Computed values

C4GeSi7 (P3m1); r²SCAN; density of states within about 0.4 eV of the Fermi level 0.166 states/eV per atom
monoclinic barium hafnium zirconium arsenide Ba3HfZr2As6 (C2/m), on the lattice of Ba3HfZr2P6; r²SCAN; mean distance to the nearest neighbour 2.824 Å; mean distance from the As site to its 3 nearest neighbours 2.724 Å
tetragonal intermetallic MgCdSc3Ag (I4/mmm), +2% biaxial strain in the (110) plane; r²SCAN; strain normal to the (110) plane -1.887 %
AgCuHgSiSe4 (I-4); PET-OMAD-S (machine-learned potential); lowest optical phonon at the zone centre (negative if imaginary) 28.89 cm⁻¹
rhombohedral molybdenum tin carbide Mo2SnC (R3m); PET-OMAD-S (machine-learned potential); shear modulus (Hill average) 52.85 GPa; Young's modulus (Hill average) 143.6 GPa; elastic constant C11 251.5 GPa; elastic constant C12 131.1 GPa; elastic constant C13 125.7 GPa; elastic constant C33 255.8 GPa
cubic intermetallic MgNbOsAl (F-43m); PET-OMat-S (machine-learned potential); volume 15.8 Å³ per atom
tetragonal gadolinium titanium oxide Gd3TiO (P-4m2); MACE-MPA-0 (machine-learned potential); formation energy -1.06 eV per atom
orthorhombic intermetallic Cu3CoPt2Ni2 (Pmmm); PET-OMat-S (machine-learned potential); bulk modulus 180 GPa
orthorhombic InGa6As5Bi2 (Imm2), +2.25% biaxial strain in the (001) plane; PET-MAD-S 1.6 (machine-learned potential); volume 26.7 Å³ per atom
YIrGe2 (Cmcm); HSE06; computed band gap 0.00 eV
Hg3SiS2F6 (P-3m1); r²SCAN+D3(BJ); volume 17.2 Å³ per atom
monoclinic Ag4SnSiS6 (Cm), +4.5% shear strain between [100] and [010]; PBEsol; density of states within about 0.4 eV of the Fermi level 0.127 states/eV per atom; energy relative to the unstrained cell 2.505 meV/atom; shear stress 0.808 GPa
monoclinic nickel palladium boride NiPd7B4 (Cm), -0.8% uniaxial strain along [001]; PET-MAD-S 1.6 (machine-learned potential); volume 12.3 Å³ per atom
Zn5SnSe4Te2 (Pmm2); PBEsol; volume 21.4 Å³ per atom
monoclinic hafnium titanium oxide HfTi3O8 (C2/m); PBEsol; formation energy -3.25 eV per atom
CoPdSi4 (R-3m), on the lattice of RuPdSi4; optB88-vdW; density of states within about 0.2 eV of the Fermi level 0.231 states/eV per atom